When orthorhombic Ag3ZrSe4 (space group No. 42) is calculated with DFT-r2SCAN, the a-axis length is 8.525 Å, the b-axis lattice constant is 8.507 Å, the length of lattice vector c is 12.10 Å, the mass density is 5.530 g/cm^3, the mean nearest-neighbour (NN) spacing is 2.578 Å and the average distance between Zr and its 4 nearest neighbours is 2.544 Å.